Simulation summary

TaMoNi12Ga2 (space group I4/mmm, #139) by MACE-MPA-0 (machine-learned potential) -> bulk modulus 202 GPa
tetragonal Ru2Si3 by r²SCAN -> density ρ 6.913 g cm⁻³, average nearest-neighbor distance 2.328 angstrom, unit-cell edge length a 5.572 angstrom, c-axis lattice parameter 8.864 angstrom, average first-shell bond length around the Ru site 2.500 angstrom; vs experimental value: density 6.96 g/cm³ (tetragonal, 300 K), a = 5.52 Å (tetragonal)
Zr4C2SbS (space group P-6m2, #187) by vdW-DF -> DOS within ~0.2 eV of EF 0.396 states/eV per atom
double perovskite La2FeCoO6 (space group R-3, #148), -0.75% uniaxial strain along [0001] by PET-OMat-S+D3(BJ) (machine-learned potential) -> volume per atom 11.5 A^3/atom
Sr2SiS4 (space group P2_1/m, #11) by PET-OMat-S (machine-learned potential) -> volume per atom 25.1 A^3/atom
ordered ZnS0.25Se0.75 (space group Pmc2_1, #26) by HSE06 -> computed E_gap 2.60 eV
C6H6Cl6FeO9Ru2 (space group P-1, #2), at 0.5 GPa by vdW-DF-cx -> computed E_gap 0.29 eV
C14H12N2S4 (space group P-1, #2), at 8 GPa by r2SCAN+D3(BJ) -> minimum optical phonon frequency ω_min at the Γ point (imaginary modes negative) 82.36 cm^-1
C2H6N10O2 (space group P-1, #2), at 3 GPa by GLLB-SC -> computed lowest direct bandgap 4.864 eV
Mo3Re5 (space group P4/mmm, #123), on the lattice of Mo3Cr5 by LDA (VWN) -> DOS within ~0.2 eV of EF 0.790 states/eV per atom
Ba2AgB2Se6 (space group C2/m, #12) by GGA-PBEsol -> DOS within ~0.4 eV of EF 0.203 states/eV per atom
V2MoGe6 (space group C222) by PET-OMAD-S (machine-learned potential) -> minimum optical phonon frequency ω_min at the Γ point (imaginary modes negative) 122.7 cm^-1